the reaction BBB* → B2* + B* on Si-terminated NbSi2(10-12) by harmonic transition-state theory on optB88-vdW//rev-vdW-DF2 (remark: the same calculation in rev-vdW-DF2 missed its lab check on barriers; the saddle has no imaginary mode on a rigid slab; the surface itself rearranges) → 300 °C reverse rate constant per site at unit coverages, log10(k/s⁻¹) 8.7
NH2* → NH* + H* on Ru(0001) at a NH precoverage of 5.9 nm⁻², slab cell with a surface area of 1.02 nm² by harmonic transition-state theory on optB88-vdW//rev-vdW-DF2 (remark: the same calculation in rev-vdW-DF2 missed its lab check on clean surfaces' barriers; counts from the reactant's rearranged layer) → 300 °C reverse rate constant per site at unit coverages, log10(k/s⁻¹) 1.9